First-principles data

Formula, Case, Functional, Remark, log10 k_fwd (s⁻¹) at 200 °C, log10 k_fwd (s⁻¹) at 300 °C, log10 k_fwd (s⁻¹) at 400 °C
reaction Rh(C2H4)2(acac)* → Rh(C2H4)(acac)* + C2H4* on Rh(111) precovered with 5.1 C2H5 per nm², "1.57 nm² cell, acac: acetylacetonate", harmonic transition-state theory on RPBE//rev-vdW-DF2, "the barrier may be too high, as the path starts above the reactants' lowest state; no saddle, and the path may rise further; may be too fast, as any rise to the separated fragments isn't counted; the reactant is unbound in this method, so this means little", -15.4, -10.6, -7.2